Calculated properties

transition-state theory with Eckart tunneling on ωB97M-V//ωB97X-D3(BJ) gives the gas-phase protolysis InCl3 + HCOOH → In(HCOO)Cl2 + HCl (remark: this method missed its lab check on rates; overstated, as the saddle lies below the reactants) a base-10 logarithm of the high-pressure-limit probability of reaction per collision at 100 °C of -3.9, a base-10 logarithm of the high-pressure-limit probability of reaction per collision at 200 °C of -4.1, a base-10 logarithm of the high-pressure-limit probability of reaction per collision at 300 °C of -4.2 and a base-10 logarithm of the high-pressure-limit probability of reaction per collision at 400 °C of -4.2. PBEsol at r²SCAN's lattice predicts that an In vacancy next to Ga-site Si in monoclinic InGaZnO4 [P2/m] (Ga and Zn ordered in rows, charge -2, C1 symmetry, local vibrational mode: the 2nd highest of 4, mainly a stretch of O-Si) (remark: its lab check passed, but had no case like this) has a harmonic vibrational wavenumber of 846 1/cm.